a bilayer of GaSe-type Ga2SSe (S-Ga-Ga-Se from the bottom) on PtSe2 midway between AbC AbbA and AbC BccB stacking, sites lettered from the bottom, anions in capitals, strained to a common lattice | r2SCAN+rVV10 (remark: not checked against measurements) | energy relative to AbC AbbA stacking 15.88 meV per unit cell | vertical separation between the closest atomic planes of neighboring layers 3.281 Å | out-of-plane potential difference (top minus bottom, in vacuum) 311.3 mV